DFT results

r2SCAN meta-GGA run on Sc3Co2Si3 in Cmcm finished: E_form = -0.8 eV atom⁻¹
r2SCAN meta-GGA run on Cr8Rh in I4/mmm finished: E_form = 0.0 eV atom⁻¹
r2SCAN meta-GGA run on Ca2Fe7O11 in C2/m finished: volumetric mass density = 5.13 g/cc, energy relative to competing phases = 30 meV per atom, crystal binding energy relative to isolated atoms = 5.32 eV atom⁻¹
r2SCAN meta-GGA run on CsRu2As2 in I4/mmm finished: magnetic moment per atom = 0.0 Bohr magnetons per atom
r2SCAN meta-GGA run on RhSn in P2_13 finished: magnetic moment per atom = 0.0 Bohr magnetons per atom
r2SCAN meta-GGA run on Pd3Cu5 in Im-3m, (2 1 1)-oriented surface finished: surface energy σ = 1.8 J m⁻²
r2SCAN+rVV10 run on InAs finished: calculated E_g (direct) = 0.13 eV [experimental value: band gap 0.36 eV (cubic, 300 K)]
r2SCAN meta-GGA run on Ta2CrOs in Fm-3m finished: E_form = -0.3 eV atom⁻¹